Simulation summary

bare m-HfO2(-111) surface, C atom (in C6H16NSi; bonded to 3 H and C; one of 4 alike) of reacted SiH3(NiPr2) (split into C6H16NSi (on O) and H (on Hf)), surface coverage 0.76 nm⁻² / r²SCAN on r²SCAN+rVV10 geometries (remark: other products may be lower) / Bader charge of C (ground state) 0.02 e / Bader charge of C (with the core hole, counting its charge) -1.09 e / adsorbate's gain of Bader electrons with the core hole (which overstates the charge transfer) 0.09 / range of the initial-state C 1s shifts over the like atoms (highest less lowest) 0.26 eV
zincblende boron nitride, pair made of a N-site vacancy and C on the N site, charge 0, atom: C with 4 B at 1.51 to 1.58 Å, part of the defect / r²SCAN / Bader charge of C (ground state) -2.49 e
pristine rhodium (111) substrate, C atom (bonded to 3 H and N; one of 6 alike) of intact adsorbed ZrCp(NMe2)3, surface coverage 1.01 nm⁻² / r²SCAN on r²SCAN+rVV10 geometries / Bader charge of C (ground state) 0.31 e / Bader charge of C (with the core hole, counting its charge) -0.79 e / adsorbate's gain of Bader electrons with the core hole (which overstates the charge transfer) 0.60 / range of the initial-state C 1s shifts over the like atoms (highest less lowest) 0.07 eV
amorphous Al2O3 bearing 7.2 OH groups per square nanometer, C atom (bonded to H and 2 C; one of 5 alike) of intact adsorbed benzaldehyde, surface coverage 0.90 nm⁻² / r²SCAN on r²SCAN+rVV10 geometries (remark: one small patch, and a learned potential made the glass; the surface is metastable, as it has a lower form; less sure, as electrons probably drifted into a level that the hole pulls down) / Bader charge of C (with the core hole, counting its charge) -1.22 e / adsorbate's gain of Bader electrons with the core hole (which overstates the charge transfer) 0.10
4H-SiC in P63mc, C on Si's site next to interstitial C, 4H polytype, charge +2, on the Si site with 4 C at 1.88 to 1.89 Å / r²SCAN / Bader charge of C (mean over 2 atoms 0.7 Å from the defect's centre) -0.10 e / Bader charge of C (mean over 4 atoms 1.8 Å from the defect's centre) -1.68 e / Bader charge of Si (mean over 2 atoms 3.0 Å from the defect's centre) 2.67 e / Bader charge of Si (mean over 8 atoms 3.2 Å from the defect's centre) 2.74 e / Bader charge of C (one atom 3.2 Å from the defect's centre) -2.73 e / Bader charge of C (one atom 3.7 Å from the defect's centre) -2.74 e
bare AlN(10-10), C atom (in CH3AlCl; bonded to 3 H and Al) of reacted AlMe2Cl (split into CH3AlCl (on Al and N) and CH3 (on Al)), coverage 1.08 per nm² / r²SCAN on r²SCAN+rVV10 geometries (remark: other products may be lower) / Bader charge of C (ground state) -0.75 e / Bader charge of C (with the core hole, counting its charge) -1.39 e / adsorbate's gain of Bader electrons with the core hole (which overstates the charge transfer) 0.17
pristine iridium (111) substrate, C atom (in C3H9AlN; bonded to 3 H and N; one of 3 alike) of reacted AlH3(NMe3) (split into C3H9AlN (on Ir) and 3 × H (on Ir)), surface coverage 0.98 nm⁻² / r²SCAN on r²SCAN+rVV10 geometries (remark: other products may be lower) / Bader charge of C (ground state) 0.27 e
pristine am-InGaZnO4 surface, C atom (bonded to O and 2 C) of intact adsorbed hexafluoroacetylacetone (enol), surface coverage 0.86 nm⁻² / r²SCAN on r²SCAN+rVV10 geometries (remark: one small patch, and a learned potential made the glass; at best metastable, as a reacted form is lower; a bond of the surface opens) / Bader charge of C (ground state) 0.62 e / Bader charge of C (with the core hole, counting its charge) -0.52 e / adsorbate's gain of Bader electrons with the core hole (which overstates the charge transfer) 0.22
α-cristobalite SiO2(101) with 4.9 Q³ silanols/nm², C atom (bonded to 2 H, C and Al; C-C 1.54 Å, C-Al 2.00 Å; one of 2 alike) of intact adsorbed Al(iBu)3, surface coverage 0.61 nm⁻² / r²SCAN on r²SCAN+rVV10 geometries / Bader charge of C (ground state) -0.63 e / Bader charge of C (with the core hole, counting its charge) -1.32 e / adsorbate's gain of Bader electrons with the core hole (which overstates the charge transfer) 0.07
hydroxyl-covered monoclinic ZrO2(-111) with a bridging OH density of 4.5 × 10¹⁴ cm⁻², C atom (in C12H33HfN4; bonded to 3 H and C; one of 4 alike) of reacted Hf(NEtMe)4 (turned into C12H33HfN4 (with H from the slab, on O and Zr)), surface coverage 0.75 nm⁻² / r²SCAN on r²SCAN+rVV10 geometries (remark: other products may be lower) / Bader charge of C (ground state) -0.08 e / Bader charge of C (with the core hole, counting its charge) -1.13 e / adsorbate's gain of Bader electrons with the core hole (which overstates the charge transfer) 0.13 / range of the initial-state C 1s shifts over the like atoms (highest less lowest) 0.07 eV
H-terminated Si(100)-(2×1) (one H per dimer atom), C atom (in C3H9HfO3; bonded to 3 H and O; one of 3 alike) of the adsorbed product of the step Si-H* + Hf(OMe)4 → Si-Hf(OMe)3* + MeOH, surface coverage 0.85 nm⁻² / r²SCAN on r²SCAN+rVV10 geometries (remark: the product may have lower forms) / Bader charge of C (ground state) 0.53 e / Bader charge of C (with the core hole, counting its charge) -0.52 e / adsorbate's gain of Bader electrons with the core hole (which overstates the charge transfer) 0.16 / range of the initial-state C 1s shifts over the like atoms (highest less lowest) 0.10 eV
bare TiN(100), C atom (bonded to 2 H, O and C) of intact adsorbed BuOH, coverage 0.86 per nm² / r²SCAN on r²SCAN+rVV10 geometries (remark: the hole is probably overscreened in this small cell) / Bader charge of C (with the core hole, counting its charge) -0.64 e / adsorbate's gain of Bader electrons with the core hole (which overstates the charge transfer) 0.64
clean (110)-oriented NiAl surface, C atom (in C2H3O; bonded to 3 H and C) of reacted acetic acid (split into C2H3O (on Al and Ni) and OH (on Al and Ni)), surface coverage 1.08 nm⁻² / r²SCAN on r²SCAN+rVV10 geometries (remark: other products may be lower) / Bader charge of C (ground state) 0.00 e / Bader charge of C (with the core hole, counting its charge) -1.12 e / adsorbate's gain of Bader electrons with the core hole (which overstates the charge transfer) 0.63
Si0.5Ge0.5(100), with OH on each dimer's Si and H on its Ge, on alternate sides of the row, C atom (in CO2; bonded to 2 O, and to Ge of the surface) of reacted CO2 (inserted into a surface Ge-Si bond), coverage 0.82 per nm² / r²SCAN on r²SCAN+rVV10 geometries (remark: one random arrangement of the alloy; other products may be lower; less sure, as electrons probably drifted into a level that the hole pulls down) / Bader charge of C (with the core hole, counting its charge) 0.40 e / adsorbate's gain of Bader electrons with the core hole (which overstates the charge transfer) 0.76
bare (010) surface of NiSi (space group Pnma, b < a and b < c), C atom (bonded to 3 H and N; one of 3 alike) of intact adsorbed AlH3(NMe3), surface coverage 0.89 nm⁻² / r²SCAN on r²SCAN+rVV10 geometries (remark: the thin slab distorts; the surface is metastable, as it has a lower form; at best metastable, as a reacted form is lower; the hole is probably overscreened in this small cell) / Bader charge of C (with the core hole, counting its charge) -0.82 e / adsorbate's gain of Bader electrons with the core hole (which overstates the charge transfer) 0.67
bare Ru(0001), C atom (bonded to 3 C and Pt) of intact adsorbed Pt(MeCp)Me3, coverage 0.99 per nm² / r²SCAN on r²SCAN+rVV10 geometries (remark: partly dissociated, with a bond stretched by over 18%; at best metastable, as a reacted form is lower) / Bader charge of C (ground state) -0.02 e / Bader charge of C (with the core hole, counting its charge) -1.15 e / adsorbate's gain of Bader electrons with the core hole (which overstates the charge transfer) 0.79
pristine molybdenum (110) substrate, C atom (bonded to 3 H and N; one of 4 alike) of intact adsorbed SiMe2(NMe2)2, surface coverage 0.89 nm⁻² / r²SCAN on r²SCAN+rVV10 geometries (remark: at best metastable, as a reacted form is lower) / Bader charge of C (ground state) 0.27 e / Bader charge of C (with the core hole, counting its charge) -0.84 e / adsorbate's gain of Bader electrons with the core hole (which overstates the charge transfer) 0.48 / range of the initial-state C 1s shifts over the like atoms (highest less lowest) 0.22 eV
clean (110)-oriented GaAs surface, C atom (in C6H18HfN3; bonded to 3 H and N; one of 6 alike) of the adsorbed product of the step Hf(NMe2)4 → Hf(NMe2)3* + NMe2*, surface coverage 0.74 nm⁻² / r²SCAN on r²SCAN+rVV10 geometries (remark: the product may have lower forms) / Bader charge of C (ground state) 0.28 e / Bader charge of C (with the core hole, counting its charge) -0.79 e / adsorbate's gain of Bader electrons with the core hole (which overstates the charge transfer) 0.17 / range of the initial-state C 1s shifts over the like atoms (highest less lowest) 0.39 eV
β-Si3N4(0001) with 6.0 NH2 and 6.0 NH per nm², C atom (in C6H23HfN6Ti; bonded to 3 H and N; one of 6 alike) of the adsorbed product of the step Hf-N-H* + Ti(NMe2)4 → Hf-N-Ti(NMe2)3* + HNMe2 (earlier: HfCl4 binds at N-H and loses Cl as HCl, then NH3 replaces the grafted group's Cl with NH2, releasing HCl (three times)), coverage 0.67 per nm² / r²SCAN on r²SCAN+rVV10 geometries (remark: the product may have lower forms) / Bader charge of C (ground state) 0.35 e / Bader charge of C (with the core hole, counting its charge) -0.74 e / adsorbate's gain of Bader electrons with the core hole (which overstates the charge transfer) 0.10 / range of the initial-state C 1s shifts over the like atoms (highest less lowest) 0.44 eV
gaseous butylamine (BuNH2), C atom (bonded to 2 H, N and C), molecule in vacuo / r²SCAN on r²SCAN+rVV10 geometries / Bader charge of C (ground state) 0.38 e / Bader charge of C (with the core hole, counting its charge) -0.73 e
adsorbate-free (111) surface of CoSi2 with Si/Co/Si as its top three atomic layers, C atom (bonded to 2 O and C, and to Si of the surface) of intact adsorbed CF3COOH, surface coverage 0.91 nm⁻² / r²SCAN on r²SCAN+rVV10 geometries (remark: at best metastable, as a reacted form is lower) / Bader charge of C (ground state) 0.51 e / Bader charge of C (with the core hole, counting its charge) -0.19 e / adsorbate's gain of Bader electrons with the core hole (which overstates the charge transfer) 0.61
pristine cobalt (0001) substrate, C atom (in C4H9S; bonded to 2 H and 2 C; one of 2 alike) of reacted BuSH (split into C4H9S (on Co) and H (on Co)), surface coverage 1.19 nm⁻² / r²SCAN on r²SCAN+rVV10 geometries (remark: other products may be lower; the hole is probably overscreened in this small cell) / Bader charge of C (with the core hole, counting its charge) -1.09 e / adsorbate's gain of Bader electrons with the core hole (which overstates the charge transfer) 0.41
ZrN in Fm-3m, C trapped at a vacancy of N, C next to 6 Zr / r²SCAN / Bader charge of C -2.18 e / Bader volume of C 13.6 Å³
gaseous ethylbenzene (PhEt), C atom (bonded to H and 2 C; the highest in binding energy of 3 such; one of 2 alike), molecule in vacuo / r²SCAN on r²SCAN+rVV10 geometries / Bader charge of C (ground state) -0.04 e / Bader charge of C (with the core hole, counting its charge) -1.22 e
gaseous bis(acetylacetonato)nickel (Ni(acac)2), C atom (bonded to 3 H and C; one of 4 alike), molecule in vacuo / r²SCAN on r²SCAN+rVV10 geometries / Bader charge of C (ground state) 0.03 e / Bader charge of C (with the core hole, counting its charge) -1.11 e
hydroxylated bixbyite In2O3(111) surface with 3.4 bridging OH groups per nm², C atom (in C6H18HfN3; bonded to 3 H and N; one of 6 alike) of the adsorbed product of the step O-H* + Hf(NMe2)4 → O-Hf(NMe2)3* + HNMe2, surface coverage 0.56 nm⁻² / r²SCAN on r²SCAN+rVV10 geometries (remark: the product may have lower forms) / Bader charge of C (ground state) 0.34 e / Bader charge of C (with the core hole, counting its charge) -0.76 e / adsorbate's gain of Bader electrons with the core hole (which overstates the charge transfer) 0.12 / range of the initial-state C 1s shifts over the like atoms (highest less lowest) 0.28 eV
bare Ge(100) in the p(2×2) buckled-dimer reconstruction, C atom (bonded to 2 C and N) of intact adsorbed aniline, surface coverage 0.78 nm⁻² / r²SCAN on r²SCAN+rVV10 geometries / Bader charge of C (ground state) 0.14 e
bare GaN(10-10), C atom (in CH3; bonded to 3 H, and to Ga of the surface) of reacted SiMe3(NMe2) (split into C4H12NSi (on Ga and N) and CH3 (on Ga)), coverage 1.01 per nm² / r²SCAN on r²SCAN+rVV10 geometries (remark: other products may be lower) / Bader charge of C (ground state) -0.43 e / Bader charge of C (with the core hole, counting its charge) -1.24 e / adsorbate's gain of Bader electrons with the core hole (which overstates the charge transfer) 0.37
dititanium nitride in #136, C interstitial, other low-energy position, C in place of a host N pushed off-site, C neighbors Ti ×6 and N ×1, C offset 0.13 Å from the nearest regular N lattice site / r²SCAN / Bader charge of C -2.22 e / Bader volume of C 13.7 Å³